## CoNi2Al3 (P-3m1)
DFT (PBE) results
density of states within about 0.4 eV of the Fermi level: 0.612 states/eV per atom
Drude plasma energy (in the basal plane): 5.434 eV
resistivity times mean free path, ρλ (mean over directions): 8.256 10⁻¹⁶ Ω m²
resistivity times mean free path, ρλ (in the basal plane): 8.290 10⁻¹⁶ Ω m²
resistivity times mean free path, ρλ (along c): 8.190 10⁻¹⁶ Ω m²
energy of mixing from NiAl and CoAl in the Pm-3m structure: 23.51 meV/atom